First-principles data

Within r²SCAN, Cs2PaMo3O12 (R-3m, No. 166) is found to have a site-averaged Mo spin moment (incl. induced contributions) of 0.31 μ_B.
Within r²SCAN+rVV10, Ca4Pt (Cmce) is found to have an imaginary part of the dielectric constant due to interband transitions at 0.5 eV of 69, an imaginary part of the dielectric constant due to interband transitions at 0.75 eV of 59, an imaginary part of the dielectric constant due to interband transitions at 1 eV of 33, an imaginary part of the dielectric constant due to interband transitions at 1.25 eV of 19, an imaginary part of the dielectric constant due to interband transitions at 1.5 eV of 12 and an imaginary part of the dielectric constant due to interband transitions at 2 eV of 6.4.